Calculated properties

compound; space group; case; method; energy in BEEF-vdW above the lower structure in its try's report [meV per atom]
sodium lanthanum oxide; Fd-3m; compare: structure; BEEF-vdW against the same structure; 55